DFT results

WC gives monoclinic CaLi$_2$AsP (space group Cm, monoclinic) (remark: doubtful: it includes the strain energy of another functional's geometry) an energy relative to the I4mm order of -4.096 meV/atom. vdW-DF2 gives Nb3MoAl4 (space group Amm2) (remark: doubtful: it includes the strain energy of another functional's geometry) an energy relative to the I4mm order of -2.461 meV/atom. N12 predicts that LaSnO2Br (space group Fmm2) (remark: doubtful: it includes the strain energy of another functional's geometry) has an energy relative to the I4mm order of 1.170 meV/atom. HSE06 gives Ti4NbW3Cu4 (space group Amm2) (remark: doubtful: it includes the strain energy of another functional's geometry) an energy relative to the I4mm order of 2.430 meV/atom. HSE06 predicts that monoclinic CoMoNb (space group P2/m, monoclinic) (remark: doubtful: it includes the strain energy of another functional's geometry) has an energy relative to the I4mm order of 121.2 meV/atom. r2SCAN+SOC predicts that orthorhombic Ni$_4$PdCoPt$_2$Si$_4$ (space group Amm2, orthorhombic) (remark: doubtful: it includes the strain energy of another functional's geometry) has an energy relative to the I4mm order of -6.178 meV/atom.